Computed values

When Ba2HfO4 (I4/mmm) is calculated with DFT-PBEsol, the volume is 17 Å³/atom.
We ran DFT-PBEsol on monoclinic HfVO$_{4}$ (P2$_{1}$/c, No. 14) (-0.8% uniaxial strain along [010]) and found that its volume is 11 Å³/atom.
When orthorhombic GaAl$_{2}$As$_{3}$ (Imm2, No. 44) (+2% biaxial strain in the (001) plane) is calculated with DFT-PBEsol, the volume is 23 Å³/atom.
We ran SevenNet-0 (machine-learned potential) on monoclinic Mo$_{3}$CrN$_{4}$ (C2/m, No. 12) (at 10 GPa) and found that its volume is 9 Å³/atom.